Si3C in P3m1, P substituting for C, 1 in 9 / MACE-MPA-0 (machine-learned potential) / substitution energy -0.69 eV